DFT results

[DFT-PBEsol] B1 rubidium fluoride, (001) surface plane, 17.2 Å film: ionization potential (IP) = 5.75 eV
[DFT-PBEsol] ordered Na₀.₅Li₀.₅C (space group #44), (100) surface plane, 8.1 Å film: ionization potential (IP) = 4.63 eV
[PBEsol+D3(BJ)] CdZnS2 (space group R3m), (11-20) surface, 8.0 Å film: ionization potential (IP) = 6.07 eV
[revPBE] matlockite-type SrFBr (space group #129), (100) surface plane, 8.4 Å film: ionization potential (IP) = 5.87 eV